First-principles data

GGA-PBEsol predicts that monoclinic ScWN₃ [P2₁/m, No. 11] has an electron band mass of 0.68 m₀.

rSCAN gives rhombohedral LiCuAl₂O₄ [R3̄m, No. 166] (1 + 1 superlattice) an electron band mass of 0.56 m₀.

r²SCAN predicts that cubic Cs₆OTe₂ [Fm3̄m, No. 225] has an electron band mass of 0.37 m₀.

GGA-PBEsol predicts that rhombohedral potassium niobate has an electron band mass of 0.76 m₀.

r2SCAN+D3(BJ) gives trigonal GaBP₂ [P3m1, No. 156] an electron band mass of 0.31 m₀.

r²SCAN gives orthorhombic RbCa₂TaO₅ [Immm, No. 71] an electron band mass of 1.07 m₀.

r²SCAN gives monoclinic NaLiH₂S₂ [C2, No. 5] an electron band mass of 0.47 m₀.

r²SCAN gives Mg2TeSe [P4/mmm] (1 + 1 superlattice) an electron band mass of 0.26 m₀.

SOGGA predicts that Sr2Hf3O8 [C2/m] (remark: doubtful) has an electron band mass of 1.35 m₀.

GGA-PBEsol gives rhombohedral CdGeIn₄O₈ [R3m, No. 160] (remark: doubtful: the gap is so narrow that the bands may be inverted) an electron band mass of 0.83 m₀.

r²SCAN gives K2LiSb [R3m] an electron band mass of 0.19 m₀.

HSE predicts that orthorhombic CsLi₂Sb [Amm2, No. 38] has an electron band mass of 0.26 m₀.

r²SCAN gives orthorhombic SnPtSe₄ [Imma, No. 74] an electron band mass of 0.36 m₀.

GGA-PBEsol predicts that RbSnAs [P3m1] has an electron band mass of 0.15 m₀.

r²SCAN predicts that triclinic Au₂Al₂S₂TeSe [P1, No. 1] has an electron band mass of 0.58 m₀.

GGA-PBEsol predicts that rhombohedral RbCa₂O₆I [R3̄, No. 148] has an electron band mass of 0.63 m₀.